Simulation summary

crystal, symmetry, case, theory, result, experiment
Cs2WSe4, #227, -, r²SCAN, density 1.67 g/cm³; energy above competing phases 140 meV/atom; cohesive energy 3.70 eV/atom, -
Ag2Te, #224, treated as non-magnetic, r²SCAN+rVV10, density 5.31 g/cm³; cohesive energy 2.73 eV/atom, "Ag2Te (P21/c): cohesive energy = 2.82 eV per atom (heats of formation); Ag2Te (hessite, orthorhombic, P21/c): density = 8.35 g/cm³ (calculated from X-ray cell)"
rutile-type PdF2, -, -, r²SCAN, density 5.69 g/cm³; energy above competing phases -92 meV/atom; cohesive energy 3.36 eV/atom, density = 5.8 g/cm³ (tetragonal); PdF2 (phase not stated): cohesive energy = 3.46 eV per atom (heats of formation)
Cs5GdS4, #114, -, PBE, density 3.11 g/cm³; energy above competing phases 82 meV/atom; cohesive energy 3.22 eV/atom, -
NbBeSi, #129, -, PBE, density 5.47 g/cm³; energy above competing phases 90 meV/atom; cohesive energy 5.46 eV/atom; states at Fermi level 0.47 per eV per atom, -
MgSiF6·2H2O, P-1, -, r²SCAN+rVV10, density 2.67 g/cm³; energy above competing phases 1 meV/atom; cohesive energy 4.48 eV/atom, -
CsWCl6, C2/c, -, PBE, density 3.37 g/cm³; energy above competing phases -14 meV/atom; cohesive energy 3.45 eV/atom; states at Fermi level 1.09 per eV per atom, density = 3.82 g/cm³ (single crystal)
DyMg7, #63, -, PBE, density 2.87 g/cm³; energy above competing phases -1 meV/atom; states at Fermi level 0.56 per eV per atom, -